First-principles data

We ran vdW-DF3-opt2 on Ba<sub>3</sub>LaSn<sub>2</sub>O<sub>9</sub> (P-3m1) and found that its electronic DOS in a window of about ±0.4 eV centered on the Fermi energy is 0.700 states/eV per atom.
When Gd<sub>3</sub>GaO (C222) is calculated with DFT-PBEsol, the electronic DOS in a window of about ±0.4 eV centered on the Fermi energy is 1.135 states/eV per atom and the largest atomic spin magnetic moment is 6.907 μB.
When HfTiBr6 (P-31m) is calculated with MS-PBEl, the electronic DOS in a window of about ±0.4 eV centered on the Fermi energy is 0.405 states/eV per atom and the near-E<sub>F</sub> spin polarization is 69.26 %.
We ran WC on ZrPtGe (Pnma) and found that its electronic DOS in a window of about ±0.4 eV centered on the Fermi energy is 0.293 states/eV per atom.
When a neutral Ti vacancy (next to 1 Sn and 11 Ti) in Ti8Sn (I4/mmm) (27-atom cell) is calculated with hybrid DFT (HSE06), the electronic DOS in a window of about ±0.4 eV centered on the Fermi energy is 0.808 states/eV per atom.
We ran OFR2 on In substituting for Mg in MgMoPt6 (P4/mmm) (1 in 4) and found that its electronic DOS in a window of about ±0.4 eV centered on the Fermi energy is 0.704 states/eV per atom.
When neutral interstitial Te in ZrPtSe<sub>2</sub>Te<sub>2</sub> (P-3m1) (periodic cell with 24 atoms) is calculated with r2SCAN+rVV10, the electronic DOS in a window of about ±0.4 eV centered on the Fermi energy is 0.363 states/eV per atom.
We ran DFT (r2SCAN) on neutral Ga on the Ti site (6-fold site) in Ti<sub>5</sub>GaSb<sub>2</sub> (I4/mcm) (periodic cell with 32 atoms) and found that its electronic DOS in a window of about ±0.4 eV centered on the Fermi energy is 0.786 states/eV per atom.
When a neutral vacant Sr site in SrNiGe<sub>3</sub> (I4mm) (periodic cell with 25 atoms) is calculated with hybrid DFT (HSE06), the electronic DOS in a window of about ±0.4 eV centered on the Fermi energy is 0.303 states/eV per atom.
We ran r2SCAN+SOC on neutral interstitial Sn in Sc<sub>6</sub>Sn<sub>2</sub>N (Fm-3m) (periodic cell with 36 atoms) and found that its electronic DOS in a window of about ±0.4 eV centered on the Fermi energy is 0.971 states/eV per atom.
When a neutral vacant Bi site in Mg<sub>4</sub>Bi<sub>3</sub> (I-43d) (periodic cell with 28 atoms) is calculated with r2SCAN+SOC, the electronic DOS in a window of about ±0.4 eV centered on the Fermi energy is 0.257 states/eV per atom.
We ran r2SCAN+D3(BJ)-ATM on Zn substituting for Ga in YCu4Ga (Cmmm) (1 in 6) and found that its electronic DOS in a window of about ±0.4 eV centered on the Fermi energy is 0.466 states/eV per atom.